When phosphorus substituting for oxygen in O1-NiO2 [P-3m1] (1 out of 18) is calculated with r2SCAN+D3(BJ), the net spin moment of the cell is 1 μB and the largest spin moment on one atom is 0.377 μB.
When a neutral copper-on-nickel antisite defect (6-fold site) in CuCo3Ni2S8 [R3m] (28-atom supercell) is calculated with r²SCAN, the density of states within about 0.4 eV of the Fermi level is 0.496 states/eV per atom.
We ran GGA-PBEsol on a neutral palladium-on-rhodium antisite defect in MgRh2PdB [P4/mmm] (30-atom supercell) and found that its density of states within about 0.4 eV of the Fermi level is 0.702 states/eV per atom.
We ran r2SCAN+SOC on a neutral Ta vacancy (site 1 of 3) in HfTa5C6 [P4/mmm] (48-atom cell) and found that its density of states within about 0.4 eV of the Fermi level is 0.266 states/eV per atom.
When the (100) surface of K2CdGeSe4 [I-42m] (11.9 Å film) is calculated with GGA-PBEsol, the ionization potential is 5.68 eV.
We ran HSE on a (11-20)-oriented Zr2TiVC4 surface [R3m] (film 6.3 angstroms in thickness) and found that its density of states within about 0.2 eV of the Fermi level is 0.333 states/eV per atom.
We ran GGA-PBEsol on a neutral germanium self-interstitial in Ge5Si3C6 [P1] (28-atom supercell) and found that its density of states within about 0.4 eV of the Fermi level is 0.112 states/eV per atom.
We ran r²SCAN on Hf2V3Fe [P6_3/mmc] and found that its formation energy is -0.08 eV per atom.
We ran PET-OMat-S+D3(BJ) (machine-learned potential) on a 2D sheet of W2S3Te [P2/m] (3L) and found that its cleavage energy is 0.57 J/m².
We ran r²SCAN on Ir3Al4 [C2/m] and found that its volume is 14.8 Å³ per atom.
When BaCuCrTeS2 [P2_1/m] is calculated with r²SCAN (remark: doubtful), the hole mass (harmonic mean over directions) is 1.104 m_e.
When Y4SiGeS2 [I-4m2] is calculated with LDA, the density of states within about 0.4 eV of the Fermi level is 0.276 states/eV per atom.
When neutral carbon at an interstitial site in Ba2TaRuO6 [P4/mmm] (30-site supercell, all Δμ = 0 relative to the elemental phases) is calculated with SevenNet-0 (machine-learned potential), the formation energy is 2.47 eV.
When a (110)-oriented PdCu4Zn5 surface [P4/mmm] (film 8.3 angstroms in thickness) is calculated with SOGGA (remark: doubtful: it includes the strain energy of another functional's geometry), the surface energy is 1.54 J/m².
When Zr2TeSe [Amm2] is calculated with r²SCAN, the transverse speed of sound in a polycrystal is 2.954 km/s and the elastic Debye temperature is 347.7 K.
When copper substituting for silicon in cubic perovskite SrSiO3 (1 out of 8) is calculated with PBEsol+SOC (remark: doubtful: the moment doesn't fit the electron count, so bands are partly filled on this k-mesh), the calculated widest gap near the Fermi level is 3.312 eV and the calculated gap between filled and empty levels is 0.000 eV.